Calculated properties

[r2SCAN+rVV10//rev-vdW-DF2] MoO2I2 adsorbed on Mo(321) with a precoverage of 7.2 CH3 nm⁻², simulation cell of 1.11 nm² in the surface plane (remark: the same calculation in rev-vdW-DF2 missed its lab check on clean surfaces; the layer rearranges into a higher form than its reference, and a lower one may exist; the search may have missed a lower arrangement of the layer): ΔE_ads (negative for stable adsorption) = -4.22 eV